Calculated properties

DFT (r2SCAN) run on Ti6Al2P (space group P-62m), neutral P-on-Al antisite, 54-atom cell finished: average outward relaxation of the first-neighbor shell around the defect = -0.095 angstrom, maximum displacement of a host atom from its unrelaxed position = 0.169 angstrom
DFT (r2SCAN) run on CuGaZr (space group P-6m2), neutral zirconium vacancy defect (Vac_{Zr}) (site 1 of 2), simulation box of 36 atoms finished: average outward relaxation of the first-neighbor shell around the defect = -0.025 angstrom, maximum displacement of a host atom from its unrelaxed position = 0.135 angstrom
DFT (r2SCAN) run on Al5Cu7Ti (space group C2), neutral aluminum vacancy defect (Vac_{Al}) (next to 5 Al, 8 Cu and 1 Ti), simulation box of 26 atoms finished: average outward relaxation of the first-neighbor shell around the defect = -0.012 angstrom, maximum displacement of a host atom from its unrelaxed position = 0.178 angstrom
DFT (r2SCAN) run on Hf4SnAsN2 (space group P-6m2), neutral Hf-on-Sn antisite, 32-atom cell finished: average outward relaxation of the first-neighbor shell around the defect = 0.005 angstrom, maximum displacement of a host atom from its unrelaxed position = 0.059 angstrom
r²SCAN+D3(BJ) run on Pt2Se4Te2V (space group C2/m), neutral vanadium antisite on the tellurium site, simulation box of 27 atoms finished: average outward relaxation of the first-neighbor shell around the defect = -0.316 angstrom, maximum displacement of a host atom from its unrelaxed position = 0.475 angstrom
DFT (r2SCAN) run on AuPd12Sn3 (space group P4/mmm), neutral palladium vacancy defect (Vac_{Pd}) (site 3 of 5), simulation box of 32 atoms finished: average outward relaxation of the first-neighbor shell around the defect = -0.041 angstrom, maximum displacement of a host atom from its unrelaxed position = 0.075 angstrom
DFT (r2SCAN) run on Ag2Pd9Sn (space group P4/mmm), neutral palladium vacancy defect (Vac_{Pd}) (site 3 of 4), simulation box of 24 atoms finished: average outward relaxation of the first-neighbor shell around the defect = -0.022 angstrom, maximum displacement of a host atom from its unrelaxed position = 0.041 angstrom
DFT (r2SCAN) run on Co4HfSc (space group F-43m), neutral hafnium vacancy defect (Vac_{Hf}), simulation box of 24 atoms finished: average outward relaxation of the first-neighbor shell around the defect = -0.054 angstrom, maximum displacement of a host atom from its unrelaxed position = 0.534 angstrom